Computed values

[PET-MAD-S 1.6 (machine-learned potential)] As2Ga6N3Sb (Cm) (remark: without LO-TO splitting): highest optical phonon frequency at Γ = 621 1/cm
[MACE-MPA-0 (machine-learned potential)] Mo-Mn-Co compound MoMnCo6 (P-6m2) (remark: without LO-TO splitting): highest optical phonon frequency at Γ = 236 1/cm
[MACE-MPA-0 (machine-learned potential)] Ta-Ru-In compound Ta8Ru3In (P4/mmm) (remark: without LO-TO splitting): highest optical phonon frequency at Γ = 180 1/cm
[SevenNet-0 (machine-learned potential)] WPt6Zn (P4/mmm) (remark: without LO-TO splitting): highest optical phonon frequency at Γ = 145 1/cm
[MACE-MPA-0 (machine-learned potential)] Ca2MgPt4Al3 (P-4m2) (remark: without LO-TO splitting): highest optical phonon frequency at Γ = 321 1/cm
[PET-OMat-S (machine-learned potential)] Ru-Co-Pt-Al compound Ru4CoPtAl6 (P4/mmm) (remark: without LO-TO splitting): highest optical phonon frequency at Γ = 360 1/cm
[r²SCAN] GeMn2Ru4Si (P4/mmm) (remark: without LO-TO splitting): highest optical phonon frequency at Γ = 344 1/cm
[PET-OMat-S (machine-learned potential)] yttrium gallium aluminum nitride Y4GaAlN6 (C2/m) (remark: without LO-TO splitting): highest optical phonon frequency at Γ = 595 1/cm
[PBEsol] Sr-Ir-In compound SrIrIn (Pnma) (remark: without LO-TO splitting): highest optical phonon frequency at Γ = 161 1/cm
[EAM (force field)] Ti-W compound Ti2W5 (C2/m) (remark: without LO-TO splitting): highest optical phonon frequency at Γ = 325 1/cm
[PET-OMat-S (machine-learned potential)] Au2CdGeTe4 (I-42m) (remark: without LO-TO splitting): highest optical phonon frequency at Γ = 194 1/cm
[PET-OMAD-S (machine-learned potential)] AsIn6N5 (P31m) (remark: without LO-TO splitting): highest optical phonon frequency at Γ = 557 1/cm